InGaZnO₄ in a low-density amorphous state at 4.75 g/cm³, O atom (bonded to 2 In and 1 Zn; 3.94 Å from the defect) at interstitial H (charge -1; as H on metal; nearest metals Ga at 1.7 Å, Zn at 1.7 Å, Zn at 3.4 Å, In at 3.6 Å and Zn at 3.6 Å) by r²SCAN (remark: such values missed their lab check; a learned potential made the glass; usually not the lowest form at this charge) => ¹⁷O C_Q 4.73 MHz, EFG tensor asymmetry 0.52